[DFT-r2SCAN] gamma titanium monoaluminide, Ti-site In, substituted fraction x = 1/16: electronic DOS in a window of about ±0.4 eV centered on the Fermi energy = 0.759 states/eV per atom
[DFT-HSE06] Sc₂TiGa₉ (P4/mmm), neutral Sc interstitial, 24-site supercell: electronic DOS in a window of about ±0.4 eV centered on the Fermi energy = 0.324 states/eV per atom
[DFT-r2SCAN] BaScP2O8 (P-3m1), neutral Li interstitial, 36-atom cell: electronic DOS in a window of about ±0.4 eV centered on the Fermi energy = 0.629 states/eV per atom
[DFT-HSE06] Ba₂Au₄Ga₃Sb (C222), Ba-site K, substituted fraction x = 1/6: electronic DOS in a window of about ±0.4 eV centered on the Fermi energy = 0.358 states/eV per atom
[r2SCAN+rVV10] CrPd₁₄Te (P4/mmm), neutral Te antisite on the Pd site (site 1 of 5), 32-site supercell: electronic DOS in a window of about ±0.4 eV centered on the Fermi energy = 1.044 states/eV per atom, spin polarization around the Fermi energy = 18.25 %, highest spin magnetic moment among all atomic sites = 3.445 Bohr magnetons
[r2SCAN+D3(BJ)-ATM+SOC] CsCl-type TiRu, Ru-site As, substituted fraction x = 1/16: electronic DOS in a window of about ±0.4 eV centered on the Fermi energy = 0.409 states/eV per atom
[DFT-PBEsol] V₃CrMn (C2/c), Mn-site Cu, substituted fraction x = 1/6: electronic DOS in a window of about ±0.4 eV centered on the Fermi energy = 0.755 states/eV per atom
[TASK] Nb₄WC₂N₃ (P3m1), C-site Si (site 2 of 2), x_Si = 25%: electronic DOS in a window of about ±0.4 eV centered on the Fermi energy = 0.296 states/eV per atom
[DFT-HSE06] MgY₂Ag (Fm3̄m), Ag-site Pt, substituted fraction x = 1/8: electronic DOS in a window of about ±0.4 eV centered on the Fermi energy = 0.663 states/eV per atom
[DFT (LDA)] CoGaSn (Ima2): electronic DOS in a window of about ±0.4 eV centered on the Fermi energy = 0.763 states/eV per atom
[HISS] BaCaCuAl (R3m), Al-site Zn, substituted fraction x = 1/7: electronic DOS in a window of about ±0.4 eV centered on the Fermi energy = 0.731 states/eV per atom
[HSEsol] VMoPt4Si6 (Pm): electronic DOS in a window of about ±0.4 eV centered on the Fermi energy = 0.164 states/eV per atom
[SCAN+rVV10] HfTiVTa₂C₅ (Pm): electronic DOS in a window of about ±0.4 eV centered on the Fermi energy = 0.309 states/eV per atom
[DFT-HSE06] La₂GaTe (Cmcm): electronic DOS in a window of about ±0.4 eV centered on the Fermi energy = 0.555 states/eV per atom
[r2SCAN+rVV10] SrCo₃B₂ (P6/mmm): electronic DOS in a window of about ±0.4 eV centered on the Fermi energy = 0.391 states/eV per atom
[DFT (LDA)] Ga₂AlN₂As (Imm2): electronic DOS in a window of about ±0.4 eV centered on the Fermi energy = 0.104 states/eV per atom
[DFT-HSE06] Mg₂Pt₅Sb (Pbam), Sb-site Sn, substituted fraction x = 1/4: electronic DOS in a window of about ±0.4 eV centered on the Fermi energy = 0.254 states/eV per atom
[DFT-r2SCAN] Sr₂IrGa₂ (C2/m): electronic DOS in a window of about ±0.4 eV centered on the Fermi energy = 0.629 states/eV per atom
[DFT-r2SCAN] LaZnAl2Si (I4mm), Hf substituting for La, 1 in 9: electronic DOS in a window of about ±0.4 eV centered on the Fermi energy = 0.442 states/eV per atom
[MGGAC] Ta₂InSe₂S₂ (Cm): electronic DOS in a window of about ±0.4 eV centered on the Fermi energy = 0.374 states/eV per atom
[r2SCAN+rVV10] MgPt₂ (I4₁/amd): electronic DOS in a window of about ±0.4 eV centered on the Fermi energy = 0.422 states/eV per atom
[DFT-PBEsol] SrMg₆Al₂ (P4/mmm): electronic DOS in a window of about ±0.4 eV centered on the Fermi energy = 0.454 states/eV per atom
[HISS] Y₂BiTe (R3̄m), neutral interstitial O, 28-site supercell: electronic DOS in a window of about ±0.4 eV centered on the Fermi energy = 0.289 states/eV per atom
[DFT-HSE06] ZrVCu₂Ge₄ (P4mm), Ge-site In (next to 4 Cu and 4 V), substituted fraction x = 1/16: electronic DOS in a window of about ±0.4 eV centered on the Fermi energy = 0.245 states/eV per atom
[revTPSS] TaNbVN3 (P3m1), C substituting for N (next to 3 Nb and 3 Ta), 8.33% C: electronic DOS in a window of about ±0.4 eV centered on the Fermi energy = 0.278 states/eV per atom
[MS-PBEl] HfTa₅W₆ (C2/m), neutral interstitial N, 24-site supercell: electronic DOS in a window of about ±0.4 eV centered on the Fermi energy = 0.690 states/eV per atom
[DFT-PBEsol] EuAg5 (P6/mmm): electronic DOS in a window of about ±0.4 eV centered on the Fermi energy = 1.471 states/eV per atom, spin polarization around the Fermi energy = 74.55 %, highest spin magnetic moment among all atomic sites = 6.865 Bohr magnetons
[DFT-r2SCAN] ZrMo₃S₅Te₃ (P3m1), neutral S interstitial, 36-site supercell: electronic DOS in a window of about ±0.4 eV centered on the Fermi energy = 0.212 states/eV per atom, spin polarization around the Fermi energy = 8.37 %, highest spin magnetic moment among all atomic sites = 0.297 Bohr magnetons
[HISS] L21 Co₂FeAl, Co-site Zn, substituted fraction x = 1/16: electronic DOS in a window of about ±0.4 eV centered on the Fermi energy = 0.257 states/eV per atom, spin polarization around the Fermi energy = -3.24 %, highest spin magnetic moment among all atomic sites = 3.309 Bohr magnetons
[DFT-HSE06] Au₂Pd₃Sn₂ (C2/m), Au-site Cd, substituted fraction x = 1/8: electronic DOS in a window of about ±0.4 eV centered on the Fermi energy = 0.286 states/eV per atom
[DFT-HSE06] Mg14InBi (P-6m2): electronic DOS in a window of about ±0.4 eV centered on the Fermi energy = 0.359 states/eV per atom
[r2SCAN+rVV10] Au₅Cu₇ (C2/m), neutral Au vacancy (next to 2 Au and 10 Cu), 36-site supercell: electronic DOS in a window of about ±0.4 eV centered on the Fermi energy = 0.294 states/eV per atom